Calculated properties

With optB88-vdW, we obtain for HfZrSe2Te2 (P3m1, No. 156) a formation energy of -1.22 eV/atom.